compound  case  theory  remark  most stable defect charge state with the Fermi energy at the top of the silicon valence band [e]  stable charge state with the Fermi level at the conduction band minimum of Si [e]
Si dangling bond (backed by three Si) with B in place of the Si near the interface of nitrided SiO2 on Si(001)  at a depth of 1.4 Å in the Si from interface 1  HISS  one site in one model; shallow levels aren't counted  0.00  -1